First-principles data

We ran r2SCAN meta-GGA on F5LiSe in Cc, monoclinic and found that its electron effective mass along a direction 4° from [101] is 1.4 m_0, its electron effective mass along a direction 18° from [10−1] is 9.3 m_0 and its b-axis electron effective mass is 23 m_0. We ran r2SCAN meta-GGA on MnNi5Te in P4/mmm and found that its number of electrons in occupied 3d states per Mn atom is 5.6, its barycentre of the filled part of the Mn 3d band referenced to the Fermi energy is -2.74 eV, its number of electrons in occupied 3d states per Ni atom is 8.9, its barycentre of the filled part of the Ni 3d band referenced to the Fermi energy is -2.06 eV, its number of electrons in occupied 5s states per Te atom is 1.8 and its barycentre of the filled part of the Te 5s band referenced to the Fermi energy is -12.93 eV. When Cs2RbInAs2 in Ibam is calculated with r²SCAN+rVV10, the avg. Bader charge (Cs) is 0.70 e, the avg. Bader charge (Rb) is 0.70 e, the avg. Bader charge (In) is 0.64 e and the avg. Bader charge (As) is -1.37 e. We ran r2SCAN meta-GGA on B2EuSe4 in I422, tetragonal and found that its average Bader volume per Eu atom is 21.8 Å³, its average Bader volume per B atom is 6.8 Å³ and its average Bader volume per Se atom is 29.8 Å³. We ran r²SCAN+rVV10 on Na2NpSrTe4 in P2/m, monoclinic and found that its valence-band hole effective mass at an angle of 3° to c is 0.39 m_0, its effective hole mass parallel to b is 3.1 m_0 and its hole effective mass at 3° from the a* axis is 8.5 m_0. When Au4Cu2Ge in Cmmm, orthorhombic is calculated with r2SCAN meta-GGA, the Cu 3d partial density of states at the Fermi level per eV per Cu atom is 0.12, the Au 5d partial density of states at the Fermi level per eV per Au atom is 0.12, the Ge 4s partial density of states at the Fermi level per eV per Ge atom is 0.056 and the Ge 4p partial density of states at the Fermi level per eV per Ge atom is 0.54. When Al3Ca2Ir in P63/mmc, hexagonal is calculated with r2SCAN meta-GGA, the free-carrier plasma energy without interband screening is 3.32 eV, the lowest unscreened intraband plasma energy over electric-field directions is 3.17 eV, the lowest plasmon excitation energy is 14.32 eV, the solar energy absorption of an opaque layer is 47 %, the visible light transmittance of a 10 nm film is 25 % and the hyperbolic bandwidth is 0.00 eV. When Mg14SiSb in P-6m2 is calculated with r2SCAN meta-GGA, the average volume per atom is 21.8 Å3/atom. We ran r²SCAN+rVV10 on Na3S3SeTa in R3m, rhombohedral and found that its S quadrupolar coupling constant C_Q (absolute value) is 1.11 MHz and its highest nuclear quadrupole resonance frequency of sulfur is 0.570 MHz. We ran r2SCAN meta-GGA on AuScSr in P4/nmm, tetragonal and found that its plasma energy is 2.57 eV, its Fermi velocity v_F (rms) is 2.49 ×10⁵ m/s, its ρ_0 × λ is 21.4 ×10⁻¹⁶ Ω m², its minimum plasma frequency is 1.72 eV, its ħω_p (max) is 2.90 eV and its resistivity × MFP along the best axis is 16.8 ×10⁻¹⁶ Ω m². When Ga8Pd3Sr3 in C2/m, monoclinic is calculated with r2SCAN meta-GGA, the number of electrons in occupied 4d states per Pd atom is 9.3, the barycentre of the filled part of the Pd 4d band referenced to the Fermi energy is -3.39 eV, the number of electrons in occupied 4s states per Ga atom is 1.2, the barycentre of the filled part of the Ga 4s band referenced to the Fermi energy is -6.26 eV, the number of electrons in occupied 4p states per Ga atom is 2.2 and the barycentre of the filled part of the Ga 4p band referenced to the Fermi energy is -2.89 eV. When Rb3Sc(AsO4)2 in P-3m1 is calculated with r²SCAN shifted to the HSE06 gap, the n_o(589 nm) is 1.72 and the refractive index along the c axis at 589 nm is 1.71. We ran r2SCAN meta-GGA on LaYPtAu in Amm2 and found that its elastic stiffness constant C44 is 18.1 GPa, its elastic stiffness constant C55 is 33.9 GPa and its elastic stiffness constant C66 is 32.8 GPa. When Nb10O47Sr22 in P1, triclinic is calculated with r²SCAN with spin–orbit coupling, the spin splitting of the valence band is 0.00 meV, the spin-orbit-induced spin splitting in the conduction band is 0.00 meV and the spin-splitting coefficient α_CB is 0.06 eV Å. When C11H11NO5 in P-1, triclinic is calculated with r²SCAN+rVV10, the electric field gradient V_zz at N is -2.52 ×10²¹ V/m², the N quadrupolar asymmetry parameter η_Q is 0.05, the N quadrupolar coupling constant C_Q (absolute value) is 1.24 MHz and the highest nuclear quadrupole resonance frequency of nitrogen is 0.948 MHz. We ran r2SCAN meta-GGA on Ga16Hf6Ru7 in Fm-3m, cubic and found that its NN Ru–Ga separation is 2.51 Å and its NN Hf–Ga separation is 2.78 Å. We ran r²SCAN+U on Ca2MnNbO6 in P21/c, monoclinic and found that its NN Mn–O separation is 1.89 Å, its NN Nb–O separation is 1.97 Å and its NN Ca–O separation is 2.34 Å. We ran r²SCAN+rVV10 on C12H15ClN4O3 in P-1, triclinic and found that its average volume per atom is 9.3 Å3/atom. When AuGa5Sr2 in Cmcm, orthorhombic is calculated with r2SCAN meta-GGA, the number of electrons in occupied 5d states per Au atom is 9.7, the barycentre of the filled part of the Au 5d band referenced to the Fermi energy is -4.89 eV, the number of electrons in occupied 4s states per Ga atom is 1.2, the barycentre of the filled part of the Ga 4s band referenced to the Fermi energy is -6.28 eV, the number of electrons in occupied 4p states per Ga atom is 2.3 and the barycentre of the filled part of the Ga 4p band referenced to the Fermi energy is -3.08 eV. When K2Ni2S4U in C2/m, monoclinic is calculated with r2SCAN meta-GGA, the net magnetization is 0.00 Bohr magnetons per atom. We ran r2SCAN meta-GGA on ordered NiGa0.75Al0.25 in P4/mmm, tetragonal and found that its Ni 3d partial density of states at the Fermi level per eV per Ni atom is 0.48, its Ga 4s partial density of states at the Fermi level per eV per Ga atom is 0.047, its Ga 4p partial density of states at the Fermi level per eV per Ga atom is 0.23 and its Al 3p partial density of states at the Fermi level per eV per Al atom is 0.22. When AuGaTi2 in P4/mmm, tetragonal is calculated with r2SCAN meta-GGA, the free-carrier plasma energy without interband screening is 4.27 eV, the lowest unscreened intraband plasma energy over electric-field directions is 2.68 eV, the lowest plasmon excitation energy is 13.46 eV, the solar energy absorption of an opaque layer is 44 %, the visible light transmittance of a 10 nm film is 25 % and the hyperbolic bandwidth is 0.00 eV. When Cr4FeMgO8 in Cm, monoclinic is calculated with r²SCAN+U, the modulus of rigidity (G) is 72.0 GPa, the tensile modulus is 192 GPa, the Poisson's ratio (μ) is 0.33, the density ρ is 4.71 g/cm3, the incompressibility K is 190 GPa and the A_U is 0.57. We ran r²SCAN+U on La2CoAlO6 in R-3 and found that its density ρ is 6.99 g/cm3. We ran r²SCAN+U on Mn2O5Sc in Pbam, orthorhombic and found that its number of electrons in occupied 3d states per Mn atom is 4.8, its barycentre of the filled part of the Mn 3d band referenced to the valence band edge E_v is -4.05 eV, its number of electrons in occupied 3d states per Sc atom is 1.1, its barycentre of the filled part of the Sc 3d band referenced to the valence band edge E_v is -3.74 eV, its number of electrons in occupied 2p states per O atom is 5.0 and its barycentre of the filled part of the O 2p band referenced to the valence band edge E_v is -3.54 eV. We ran r2SCAN meta-GGA on TiGa3 in I4/mmm and found that its Ti 3d partial density of states at the Fermi level per eV per Ti atom is 0.72, its Ga 4s partial density of states at the Fermi level per eV per Ga atom is 0.019 and its Ga 4p partial density of states at the Fermi level per eV per Ga atom is 0.087. When Sn-119 Mossbauer data on C3Mo2Sn3Zr4 in C2/c, monoclinic is calculated with r2SCAN meta-GGA, the average Mössbauer isomer shift (IS) referenced to CaSnO3 or SnO2 is 2.00 mm/s. We ran r2SCAN meta-GGA on HfMnPd14 in P4/mmm, tetragonal and found that its magnitude of the Mn spin magnetic moment with spin-orbit coupling is 4.21 Bohr magnetons and its total spin moment (SOC included) is 5.63 μB per formula unit. We ran r²SCAN+rVV10 on BaPdSb in P63/mmc, hexagonal and found that its ρλ along the worst axis is 143 ×10⁻¹⁶ Ω m². When ThGaAl in P-6m2 is calculated with r2SCAN meta-GGA, the avg. Bader charge (Th) is 1.49 e, the avg. Bader charge (Ga) is -2.12 e and the avg. Bader charge (Al) is 0.63 e. When B2GaMn2 in Cmmm, orthorhombic is calculated with r2SCAN meta-GGA, the avg. Bader charge (Mn) is 0.68 e, the avg. Bader charge (Ga) is 0.03 e and the avg. Bader charge (B) is -0.70 e. When CdGa2Se2Te2 in C2, monoclinic is calculated with r²SCAN+rVV10, the electron effective mass at 9° from the a axis is 0.16 m_0, the electron effective mass m_e* at 9° from the (001) normal is 0.20 m_0 and the b-axis electron effective mass is 0.25 m_0.